DFT results

junction between Al0.375Ga0.625As0.5625Sb0.4375 and Al0.0625Ga0.9375As0.4375Sb0.5625, strained to InP (001) / HSE06 + SOC / electron barrier from the first layer into the second -0.192 eV / hole barrier from the first layer into the second -0.247 eV / computed first layer's gap 1.216 eV / computed second layer's gap 0.777 eV
junction between ZnSe and Ge0.9375Sn0.0625, strained to Ge (110) / HSE06 + SOC (remark: this method failed a lab check: barrier for electrons) / electron barrier from the first layer into the second -0.137 eV
junction between Zn0.875Mg0.125Se and ZnSe, strained to ZnSe (001) / HSE06 + SOC / electron barrier from the first layer into the second -0.008 eV / hole barrier from the first layer into the second -0.087 eV / computed first layer's gap 2.418 eV / computed second layer's gap 2.323 eV
junction between GaAs0.75P0.25 and In0.4375Ga0.5625P, strained to In0.4375Ga0.5625P (001) / HSE06 + SOC / electron barrier from the first layer into the second 0.049 eV / hole barrier from the first layer into the second 0.389 eV / computed first layer's gap 1.556 eV / computed second layer's gap 1.994 eV
junction between CdS0.125Se0.5625Te0.3125 and MgS0.5Te0.5, strained to ZnTe (001) / HSE06 + SOC / electron barrier from the first layer into the second 1.409 eV / hole barrier from the first layer into the second 0.458 eV / computed first layer's gap 1.084 eV / computed second layer's gap 2.951 eV
junction between Al0.125Ga0.875N and Al0.5Ga0.5N, strained to GaN (0001) / HSE06 + SOC / electron barrier from the first layer into the second 0.426 eV / computed first layer's gap 3.466 eV / computed second layer's gap 4.121 eV
junction between In0.375Ga0.625As0.8125Sb0.1875 and In0.0625Al0.9375As0.875Sb0.125, strained to InP (001) / HSE06 + SOC / electron barrier from the first layer into the second 0.622 eV / hole barrier from the first layer into the second 0.439 eV / computed first layer's gap 0.505 eV / computed second layer's gap 1.566 eV
junction between Hg0.4375Cd0.5625S and Hg0.125Mg0.875Se, strained to InP (001) / HSE06 + SOC / electron barrier from the first layer into the second 1.129 eV / hole barrier from the first layer into the second 0.234 eV / computed first layer's gap 1.268 eV / computed second layer's gap 2.630 eV